Simulation summary

crystal & space group & system & measured & theory & result \\
\hline
HgMgS$_{2}$ & Cm, no. 8 & (010) facet, 8.2 Å thin film & - & sX-LDA & theoretical direct gap E$_{g}$,dir 2.442 eV \\
In$_{2}$Cs$_{2}$As$_{2}$O & C2/m, no. 12 & - & - & LDA & theoretical direct gap E$_{g}$,dir 0.770 eV \\
Te$_{2}$Se & R3m, no. 160 & free-standing 2D crystal, 2-layer & - & HSE06+D3(BJ) & theoretical direct gap E$_{g}$,dir 0.970 eV; hole conductivity effective mass (directional harmonic mean) 0.741 m_e \\
SnMg$_{2}$SiAs$_{4}$ & I-4, no. 82 & - & - & HSE06 & theoretical direct gap E$_{g}$,dir 1.832 eV; hole conductivity effective mass (directional harmonic mean) 0.290 m_e \\
LiInS2 & Pna21 & (100) surface, 3.4 Å film & bulk LiInS2 (orthorhombic, Pna21): band gap 3.57 eV & r²SCAN+D3(BJ)-ATM & theoretical direct gap E$_{g}$,dir 2.863 eV \\
Sb$_{2}$SSeI$_{2}$ & Pm, no. 6 & free-standing 2D crystal, 2-layer & - & r²SCAN+D3(BJ) & theoretical direct gap E$_{g}$,dir 1.700 eV \\
CaCs$_{2}$Cl$_{2}$I$_{2}$ & I4/mmm, no. 139 & (100) facet, 8.1 Å thin film & - & HSE06 & theoretical direct gap E$_{g}$,dir 4.400 eV \\
KTlO2 & R-3m & (11-20) surface, 5.2 Å film & - & HSE06 & theoretical direct gap E$_{g}$,dir 2.966 eV \\
RbFr$_{4}$Br$_{5}$ & Immm, no. 71 & (010) facet, 14.5 Å thin film & - & sX-LDA & theoretical direct gap E$_{g}$,dir 4.473 eV \\
pyrite-type FeTe$_{2}$ & - & (001) facet, 6.2 Å thin film & - & r²SCAN & theoretical direct gap E$_{g}$,dir 0.484 eV \\
Zn$_{3}$Cd$_{2}$STe$_{4}$ & R3m, no. 160 & (11-20) facet, 8.6 Å thin film & - & GGA-PBEsol & theoretical direct gap E$_{g}$,dir 1.609 eV \\
CuIrS2 & C2/m & (100) surface, 17.5 Å film & - & r²SCAN & theoretical direct gap E$_{g}$,dir 0.900 eV \\
SnPb$_{2}$SSe$_{2}$ & Imm2, no. 44 & (100) facet, 8.5 Å thin film & - & HSE06 & theoretical direct gap E$_{g}$,dir 1.604 eV \\
SrTeO$_{4}$ & C2/c, no. 15 & (001) facet, 8.2 Å thin film & - & HSE06 & theoretical direct gap E$_{g}$,dir 2.993 eV \\
IrNaS$_{2}$ & P-3m1, no. 164 & (10-10) facet, 12.6 Å thin film & - & r²SCAN & theoretical direct gap E$_{g}$,dir 0.596 eV \\
rutile TiO$_{2}$ & - & - & smallest direct gap 3.2 eV (rutile) & HSE06 & theoretical direct gap E$_{g}$,dir 3.296 eV \\